First-principles data

A Zn atom (bonded to 5 O at 1.93 to 2.27 Å) in amorphous InGaZnO4 of low density (5.53 g/cm³) (defect-free, quenched sample 8) was studied in HSE06 on r2SCAN geometries (remark: such values missed their lab check; a learned potential made the glass), where its ⁶⁷Zn NMR quadrupolar coupling parameter C_Q equals -15.7 MHz.